Simulation summary

crystal & system & method & remark & result \\
\hline
a free-standing (101) film of 3 cation layers cut from monoclinic (P21/c) HfO2 & bare & one-shot HSE06 on r²SCAN+rVV10 orbitals and geometries & not checked against measurements; the film left that phase as it relaxed, and what it became depends on the search; the k-mesh can miss a band edge & IP (average of both sides) 8.54 eV; EA (average of both surfaces) 2.91 eV; theoretical E_gap (counting any surface states) 5.6 eV \\
freestanding Hf0.5Zr0.5O2 membrane with (011) faces and 6 cation layers, derived from the polar oIII polymorph (Pca2_1) & polar axis c, Hf and Zr in alternate planes, with 3 H2O taken up on each face and 1 × (H⁺ taken off on the positive face and H⁺ added on the negative face) per 37 Å² cell & HSE06 on r²SCAN+rVV10 geometries & this method missed its lab check; some molecules are loosely bound and turn easily; sensitive to the arrangement of H; the k-mesh can miss a band edge & IE from the bulk valence band edge (P⁺ face) 7.23 eV; ionization energy from the bulk VBM at the negative polar surface 7.45 eV \\
free-standing ZrO2 slab (parent phase: tetragonal P42/nmc, orientation: (101), cation layers: 5) & indexed on a 3.6 × 3.6 × 5.2 Å cell, with 4 × (O replaced by 2 F) on each face per 45 Å² cell & one-shot HSE06 on r²SCAN+rVV10 orbitals and geometries & not checked against measurements; it may have no barrier to the lower form; only metastable; the k-mesh can miss a band edge & IP (average of both sides) 8.98 eV; EA (average of both surfaces) 3.40 eV; theoretical E_gap (counting any surface states) 5.6 eV \\
a free-standing (112) film of 6 cation layers cut from anatase (I41/amd) TiO2 & with 1 HF taken up on each face per 29 Å² cell & r²SCAN+rVV10 & not checked against measurements; sensitive to the arrangement of H; the k-mesh can miss a band edge & IP (average of both sides) 8.26 eV; EA (average of both surfaces) 5.51 eV; theoretical E_gap (counting any surface states) 2.7 eV \\